Computed values

compound, space group, system, functional, remark, "near-Fermi-level density of states (DOS, window half-width ≈ 0.2 eV) [states/eV per atom]"
HfZr2TiN4, "Cmmm, No. 65", -, mTASK, -, 0.363
SiSn, "R-3m, No. 166", -1% uniaxial strain along [0001], r2SCAN meta-GGA, -, 0.178
Ti3Ru4Al, "Pmmm, No. 47", -, LAK, -, 0.353
Sc3Pt2Zn, "P4/mmm, No. 123", -, optB88-vdW, doubtful, 0.577